1. AlCr8Zr3 [P3m1], W(Zr) (next to 12 Cr and 4 Zr), substituted fraction x = 1/9: r2SCAN+SOC electronic density of states near the Fermi level (within about 0.4 eV) 0.908 states/eV per atom
2. zinc-blende InN, Pd(In), substituted fraction x = 1/16: r2SCAN+D3(BJ)-ATM computed HOMO-LUMO gap 0.000 eV
3. IrBaO5 [P-1], (010) facet, film thickness 11.6 Å: MS-PBEl electronic density of states near the Fermi level (within about 0.2 eV) 0.636 states/eV per atom
4. Co2USi2 [Fmmm], Co(Si)^{0}, supercell of 30 atoms: DFT-PBEsol average nearest-neighbor outward relaxation at the defect site 0.008 Å, largest atomic shift in the host crystal 0.139 Å
5. RhScLaSi2 [I-4m2], (100) facet, film thickness 6.2 Å: DFT-HSE06 computed band gap 0.0 eV
6. Al5CuRh4 [P4/mmm], (110) facet, film thickness 8.4 Å: SevenNet-0 (machine-learned potential) surface energy per unit area 1.5 J/m^2
7. Ba2CN2Br2 [C2/m], (010) facet, film thickness 11.5 Å: DFT-HSE06 ⟨dNN⟩ 2.217 Å, extent of the slab's atomic coordinates along the surface normal 9.829 Å, min. internuclear distance 1.226 Å
8. Y2S3 [Pnma], (010) facet, film thickness 3.8 Å: DFT-HSE06 computed band gap 3.8 eV [experiment: bulk Y2S3 (monoclinic, P21/m): band gap = 2.58 eV]
9. CuPdZrMg [F-43m], V(Zr)^{0}, supercell of 32 atoms: DFT-r2SCAN average nearest-neighbor outward relaxation at the defect site -0.143 Å, largest atomic shift in the host crystal 0.846 Å
10. ordered In0.5Ga0.25Al0.25Te [I-42m], (100) facet, film thickness 4.1 Å: DFT-HSE06 computed Eg^dir 1.050 eV
11. CuY3Mg3Si2 [P-62m], Mg(Si)^{0}, 27-atom supercell, referenced to the pure elements: r2SCAN+SOC (remark: doubtful: it includes the strain energy of another functional's geometry) E_form 2.7 eV
12. Sr2MgAu [P4/mmm], (110) surface, 16.1 Å film: DFT-HSE06 workfunction 2.6 eV
13. CdI2-type HfTe2, free-standing 2D crystal, 3 ML: rev-vdW-DF2 workfunction 4.9 eV
14. WSnCu6Se8 [F-43m], Mn(Cu), substituted fraction x = 1/24: DFT-HSE06 total spin magnetic moment of the cell 4 Bohr magnetons, largest on-site spin moment 4.198 Bohr magnetons
15. Sn2CuPdLa [P21/m]: DFT-PBEsol θD^el 225.2 K
16. Al5InN6 [P3m1], C(N) (site 2 of 6), C doping level: 16.7%: DFT-PBEsol (remark: doubtful) total spin magnetic moment of the cell 0.117 Bohr magnetons, largest on-site spin moment 0.056 Bohr magnetons
17. AlAuTa [P4/nmm]: DFT-PBEsol lowest optical phonon frequency at Γ (imaginary shown as negative) 66.05 cm^-1
18. Ti3InN [Pm-3m], Y substituting for Ti, 1 in 24: DFT-PBEsol (remark: doubtful: the moment doesn't fit the electron count, so bands are partly filled on this k-mesh) total spin magnetic moment of the cell 1.243 Bohr magnetons, largest on-site spin moment 0.109 Bohr magnetons
19. AlCr4Nb5 [P4/mmm], (110) facet, film thickness 8.8 Å: DFT-HSE06 (remark: doubtful: it includes the strain energy of another functional's geometry) surface energy per unit area 2.7 J/m^2
20. BaCaZnP2 [Cmc21], Lu substituting for Ca, 1 in 12: DFT-HSE06 computed largest Eg near the Fermi energy 1.100 eV, computed HOMO-LUMO gap 0.000 eV
21. ZnCs2F5 [P4/mmm]: DFT-HSE06 electronic density of states near the Fermi level (within about 0.4 eV) 0.423 states/eV per atom
22. GaRh4La2As3 [C222], Pt(Rh) (site 2 of 3), substituted fraction x = 1/12: DFT-PBEsol electronic density of states near the Fermi level (within about 0.4 eV) 0.654 states/eV per atom
23. Zn2Rh4HfSi [P4/mmm], Ge(Si), substituted fraction x = 1/4: DFT-PBEsol electronic density of states near the Fermi level (within about 0.4 eV) 0.249 states/eV per atom
24. Ga2Pd5Mg [I4/mmm], Mg(Ga)^{0}, 32-atom supercell, referenced to the pure elements: DFT-r2SCAN E_form -0.1 eV
25. Bi2Sr5O2 [P4/mmm], Ca(Sr) (14-fold site), substituted fraction x = 1/20: optB88-vdW (remark: doubtful: it includes the strain energy of another functional's geometry) substitution energy E_sub -0.2 eV
26. ordered GeS0.4Se0.4Te0.2 [R3m], (11-20) facet, film thickness 3.9 Å: HSE12+SOC computed Eg^dir 1.740 eV
27. NiZr2S4 [Cm], (010) facet, film thickness 3.6 Å: DFT-HSE06 ⟨dNN⟩ 2.276 Å, extent of the slab's atomic coordinates along the surface normal 4.234 Å, min. internuclear distance 2.161 Å
28. Al6Cu2CoRh [P3m1], Hg(Al) (next to 6 Al, 1 Co, 1 Cu and 3 Rh), substituted fraction x = 1/18: optPBE-vdW (remark: doubtful: it includes the strain energy of another functional's geometry) substitution energy E_sub 2.0 eV
29. TiZr2Te6, Zr(Te)^{0} (next to 2 Ti and 1 Zr) in a sheet, supercell of 27 atoms: DFT-HSE06 electronic density of states near the Fermi level (within about 0.4 eV) 0.358 states/eV per atom
30. V2CaO5 [Pmmn], Ir(V), substituted fraction x = 1/8: DD-RSH-CAM (remark: doubtful: the run may have ended in a false, metastable or unconverged electronic or spin state) computed largest Eg near the Fermi energy 1.811 eV, computed HOMO-LUMO gap 1.811 eV, largest on-site spin moment 0.847 Bohr magnetons
31. ordered TaW0.5Mo0.5Se4 [P3m1], P(Se) (site 1 of 8), substituted fraction x = 1/24: r2SCAN+D3(BJ) electronic density of states near the Fermi level (within about 0.4 eV) 0.337 states/eV per atom
32. GaCoMo [I4mm], V(Co)^{0}, supercell of 27 atoms: HISS electronic density of states near the Fermi level (within about 0.4 eV) 0.353 states/eV per atom, spin polarization around the Fermi energy -29.96 %, largest on-site spin moment 1.741 Bohr magnetons